crystal  symmetry  case  functional  remark  result
reaction of adsorbed N(CH3)2 with adsorbed N2H4 to form adsorbed HN(CH3)2 and NH2NH on Mo(111)  -  -  harmonic transition-state theory on RPBE//rev-vdW-DF2  -  log10 of the forward rate constant in s⁻¹ at 200 °C, per site at unit coverages 11.9; log10 of the forward rate constant in s⁻¹ at 300 °C, per site at unit coverages 12.1; log10 of the forward rate constant in s⁻¹ at 400 °C, per site at unit coverages 12.2; log10 of the reverse rate constant in s⁻¹ at 300 °C, per site at unit coverages 5.0
epitaxial Al0.25Ga0.75N constrained to the in-plane lattice of its GaN(0001) substrate  -  mean line of the regular N atoms inside the GaN in a stack  PBEsol on HSE06 geometries  one small model of the interface; the alloy is an ordered stand-in  standard deviation of the site-resolved initial-state N 1s XPS shifts 0.02 eV
hexagonal cadmium monosulfide (CdS)  P63mc, #186  shear displacement of 1/3[-12-10] across the (10-10) slip plane, between atomic planes 2.42 Å apart, under 3% tensile strain along the plane's normal, counting the work against that constant stress  LDA on r2SCAN geometries  not checked against measurements  unstable stacking fault energy γ_usf with relaxation only normal to the slip plane 597 mJ/m²
AlCl3/GaN(10-10)-(NH2,H) with one NH2 on every top Ga and one H on every top N  -  coverage 1.01 per nm², intact  ωB97M-V//r2SCAN+rVV10  not checked against measurements  E_ads (vs. ½ Al2Cl6) -2.15 eV
oxygen vacancy in amorphous gallium–zinc oxide (Ga:Zn atomic ratio 1:2)  -  156-atom sample no. 2, Fermi level at the conduction band minimum, against ½O2  HSE06 (relaxed in HSE06)  a learned potential made the glass; not checked against measurements; corrected for the glass's own relaxation  sum of the lowest formation energy and the long-range migration barrier, charge +2 4.53 eV
(101) face of alpha-cristobalite SiO2 carrying 4.9 hydroxyls per square nanometre as single silanols  -  N atom (in C4H13N2OZr; bonded to 2 C and Zr; accepting an H bond from O; one of 2 alike) of the adsorbed product of the step O-Zr(NMe2)3* + H2O → O-Zr(NMe2)2(OH)* + HNMe2 (earlier: Zr(NMe2)4 binds at O-H and loses NMe2 as HNMe2), coverage 0.61 per nm²  PBEsol ΔSCF on r2SCAN+rVV10 geometries  its lab check passed, but had no case like this; the product may have lower forms  binding energy Eb of the nitrogen 1s level with respect to the vacuum level of the surface without adsorbates (calibrated to one measured line) 403.59 eV
Si–H bond-breaking step for Si(OSiH3)3-H + HCl in aqueous solution (Si native oxide cluster model)  -  3 further explicit waters, etchant at 1 mol/L, its parts already together, direct path with no adduct  PBE0-D3(BJ)/SMD//B3LYP-D4  this method missed its lab check  Gibbs energy change ΔG for forming the prereaction complex from the separated reactants at 25 °C 33.8 kJ mol⁻¹; Gibbs free energy of activation for Si–Cl bond formation, Si–H bond cleavage and 2 H transfers at 25 °C relative to the separated reactants 129.5 kJ mol⁻¹; free energy of the product complex with respect to the isolated reactants at 25 °C -7.6 kJ mol⁻¹
gas-phase dissociative electron attachment e⁻ + HfMeF2 → HfMeF + F⁻  -  -  CCSD(T)//ωB97X-D3(BJ)  not checked against measurements; the spin-orbit correction may lower a closed shell slightly too much  Eth (thermochemical, 0 K) 3.34 eV
gas-phase dissociation Ru(C2Me2)(CO)4 → Ru(C2Me2)(CO)3 + CO  -  C2Me2: 2-butyne  B2GP-PLYP-D3(BJ)//ωB97X-D3(BJ)  not checked against measurements  BDE(0 K) 0.92 eV
(111) face of iridium with one oxygen atom incorporated substitutionally in its first atomic layer  -  O relaxes off the site  RPBE on rescaled rev-vdW-DF2 geometries  the same calculation in rev-vdW-DF2 missed its lab check on pure metals  substitutional formation energy E_f (μ_O from gaseous H2O minus H2, μ_Ir from bulk solid Ir) 2.06 eV; segregation energy relative to the equivalent site 4.4 Å below the surface (negative if this site is favored) -2.37 eV
(-111) face of bare monoclinic HfO2  -  ordered monolayer of the thiol C12H23F3S (R-SH → RS* + H*, R = 12,12,12-trifluorododecyl, H* on a surface anion), 2.29 molecules per nm², 1 per cell  rev-vdW-DF2  not checked against measurements  reaction energy per molecule relative to the uncoated surface and gas-phase molecules (negative = favorable) -2.53 eV; reaction energy per unit area relative to the uncoated surface and gas-phase molecules (negative = favorable) -5.8 eV/nm²
amorphous ternary oxide containing indium and gallium in a mole ratio of 3 to 1  -  O atom (bonded to 4 In; 2.82 Å from the defect) at interstitial H (charge +1; as a hydroxyl; nearest metals In at 2.7 Å, In at 2.8 Å, In at 2.8 Å, Ga at 3.0 Å and In at 3.2 Å)  r2SCAN meta-GGA  such values missed their lab check; a learned potential made the glass; includes a lasting rearrangement of the glass  ¹⁷O quadrupolar coupling constant C_Q 2.11 MHz; EFG tensor asymmetry 0.65
Ru/a-TaN/Ru junction with an approximately 20 Å film of melt-quenched TaN between hcp Ru(0001) slabs  -  mean of 3 small samples, listed from the bottom up, close-packed rows parallel  r2SCAN meta-GGA  this method missed its lab check; a learned potential made the glass; it has moments that may be an artifact  unrelaxed work of separation at the weakest rigid cut 4.14 J/m²; relaxed work of separation at the weakest rigid cut 2.34 J/m²
tin-doped tetragonal Hf0.5Zr0.5O2 (P42/nmc) with 6.25% of cation sites taken by Sn and 1.56% of O sites empty without charge compensation  -  stress-free, one quasi-random Hf15Zr15Sn2O63 cell  DFT-LDA  the same calculation in r2SCAN+rVV10 missed its lab check  total energy difference with respect to the polar Pca2_1 polymorph 27.6 meV per formula unit
gaseous Ir(allyl)(CO)2  -  -  PBE0-D3(BJ)  -  shortest Ir-C bond length (center to ligand) 1.863 Å; longest Ir-C bond length, centre to ligand 2.191 Å; central Ir atomic charge from intrinsic atomic orbitals 0.42 e; Q_Bader of the central Ir 0.48 e
P substituting for Si at the (103)[010] symmetric tilt grain boundary in C11b MoSi2  -  one solute atom per 0.99 nm²  DFT (PBEsol)  not checked against measurements  lowest segregation energy, referenced to a substitutional site in bulk MoSi2 (negative values favour segregation) 0.00 eV
α-yttrium dicarbide  -  -  RPBE  not checked against measurements  SF, summed over both spins 28.4 Å⁻²; average carrier speed at the Fermi level 9.93 ×10⁵ m/s; density of states at the Fermi level 0.267 states/(eV atom)
c-elemental silicon  -  complex formed by a substitutional silver impurity and an interstitial hydrogen atom, net spin 1 μB at charge +1 and 2 μB at charge 0  HSE06 hybrid DFT  the spin is unsure; such barriers missed their lab check, and real ones can be far lower  electron capture barrier from Marcus theory (initial charge state +1) 1.61 eV; Eb (Marcus), hole capture, q = 0 0.02 eV
gas-phase reaction BiEt3 + NH3 → BiEt2(NH2) + C2H6  -  -  transition-state theory on r2SCAN-D4//PBE0-D3(BJ)  not checked against measurements; the barrier from the reactants' complex may be much higher  log10 of the rate per molecule in s⁻¹ at a co-reactant partial pressure of 100 Pa and 200 °C -15.7; log10 of the rate per molecule in s⁻¹ at a co-reactant partial pressure of 100 Pa and 300 °C -12.4; log10 of the rate per molecule in s⁻¹ at a co-reactant partial pressure of 100 Pa and 400 °C -10.1
non-crystalline InGaZnO4  -  O atom (bonded to 1 In and 3 Zn; 3.33 Å from the defect) at an O vacancy (charge 0; the missing O was bonded to 1 In and 3 Zn; nearest metals Zn at 1.6 Å, In at 1.7 Å, Zn at 1.8 Å, Zn at 2.8 Å and Zn at 3.3 Å)  LAK on r2SCAN geometries  such values missed their lab check; a learned potential made the glass; includes a lasting rearrangement of the glass; the sign means little, as η is near 1  ¹⁷O quadrupolar coupling constant C_Q -2.18 MHz
bare Cu(111)  -  reaction Mo(MeCp)(CO)2(NO) → Mo(MeCp)(CO)(NO)* + CO* (Mo(MeCp)(CO)2(NO) = dicarbonyl(methylcyclopentadienyl)(nitrosyl)molybdenum), 0.88 nm² cell, gas at 10 Pa  transition-state theory on optB88-vdW//r2SCAN+rVV10  r2SCAN+rVV10 missed its lab check on sticking probabilities; a lower path may exist; the saddle may be that of another motion; with estimated vibrations  Arrhenius activation energy referenced to the adsorbed state at 250 °C 0.38 eV; log k (base 10, k in s⁻¹) for the surface reaction from the adsorbed state at 250 °C 9.7; log10 of the reverse rate constant in s⁻¹ at 250 °C 4.7; log10 of the site-normalized forward reaction rate in s⁻¹ at 250 °C, treating the reaction as irreversible 2.7
gas-phase dissociative electron attachment e⁻ + SiI(NMe2)3 → Si(NMe2)3 + I⁻  -  -  B2GP-PLYP-D3(BJ)//ωB97X-D3(BJ)  not checked against measurements  Eth (thermochemical, 0 K) 0.69 eV
an In vacancy with added 2 H near the interface of amorphous Al2O3 on amorphous In3GaZn2O8  -  2.3 Å into the amorphous In3GaZn2O8 from interface 1  HISS  one site in one model; not checked against measurements  E_bind(2 H) referenced to free atoms, positive for binding, q = 0 for both initial and final states 8.34 eV
defective WZ Zn0.67Mg0.33O with an uncompensated vacancy fraction of 2.08% on the O sublattice  -  stress-free, one quasi-random Zn32Mg16O47 cell, lowest unconstrained path found for polarization reversal in 48 formula units  r2SCAN+rVV10  -  transition-state cell volume normalised by the number of cation sites 22.35 Å3; c/a (TS) 1.324; theoretical energy band gap (at the transition state) 1.71 eV
clean W(110) surface  -  reaction HexSH → C6H13S* + H* (by C-H scission; HexSH = hexanethiol), 1.13 nm² cell, gas at 10 Pa  transition-state theory on rev-vdW-DF2//r2SCAN+rVV10  this method missed its lab check on sticking probabilities; with estimated vibrations  log k (base 10, k in s⁻¹) for the surface reaction from the adsorbed state at 250 °C 7.0
wurtzite AlN with Mg on 8.33% of the cation sites and Zr on 8.33% of the cation sites  -  stress-free, one quasi-random Al40Mg4Zr4N48 cell  r2SCAN meta-GGA  the same calculation in r2SCAN+rVV10 missed its lab check  ion-clamped dielectric constant perpendicular to c 4.56; εzz^∞ (z ∥ c) 4.79
amorphous oxide with a metal composition of In:Ga:Zn = 2:1:1  -  O atom (bonded to 2 Ga and 1 Zn; 3.64 Å from the defect) at an O vacancy (charge +2; the missing O was bonded to 2 In and 1 Zn; nearest metals In at 2.5 Å, In at 2.5 Å, Zn at 2.6 Å, Ga at 2.7 Å and Ga at 3.4 Å)  HSE06 on r2SCAN geometries  such values missed their lab check; a learned potential made the glass  ¹⁷O quadrupolar coupling constant C_Q 4.99 MHz
HfSi2  Cmcm  Hf on Si's site, site of multiplicity 4 and symmetry m2m, lowest such form found  r2SCAN + dilute-defect thermodynamics with r2SCAN vibrations  not checked against measurements  lg cd at thermal equilibrium, 400 °C, stoichiometric material, cd per lattice site -23.8; log10 of the equilibrium defect site fraction (per lattice site) at 400 °C, 0.2 at.% Hf excess -14.9; log10 of the equilibrium defect site fraction (per lattice site) at 400 °C, 0.2 at.% Si excess -28.3
bare β-Mo2N (001) surface  -  surface Mo atom (bonded to 3 N; 0.3 Å below the surface's top heavy atom; one of 8 alike)  PBEsol ΔSCF on r2SCAN+rVV10 geometries  its lab check passed, but had no case like this; its calibration, in a metal, may not carry over  BE(Mo 3d5/2) relative to the Fermi edge with single-line experimental calibration 228.18 eV
Co(0001), with a full layer of H in fcc hollows  -  surface Co atom (bonded to 12 Co; 2.0 Å below the surface's top heavy atom; one of 16 alike)  r2SCAN on r2SCAN+rVV10 geometries  -  Bader charge on Co in the ground state 0.03 e; Bader atomic charge q(Co) in the core-hole final state, hole charge counted -0.09 e; ground-state spin moment localized on Co 1.88 Bohr magnetons; Co local magnetic moment (spin part, with core hole) 0.46 Bohr magnetons
the gas-phase dissociative electron attachment e⁻ + BrCN → CN + Br⁻  -  parent molecule: cyanogen bromide  PBE0-D3(BJ)//ωB97X-D3(BJ)  not checked against measurements  Eth (thermochemical, 0 K) 0.71 eV
amorphous oxide with a metal composition of In:Ga:Zn = 3:1:1  -  O atom (bonded to 4 In; 2.67 Å from the defect) at an O vacancy holding one H (charge +1; as H on metal; the missing O was bonded to 1 In and 3 Zn; nearest metals In at 2.0 Å, Zn at 2.1 Å, Zn at 2.2 Å, Zn at 2.7 Å and Zn at 3.2 Å)  r2SCAN meta-GGA  not checked against measurements; a learned potential made the glass; without the cell's charged background, about 0.2 eV higher per unit of positive charge; with the core hole its sign may differ  O 1s binding energy shift in the initial-state approximation, relative to the O mean in the pristine film 0.41 eV; initial-state ΔBE(O 1s) vs. the same atom without the defect 0.05 eV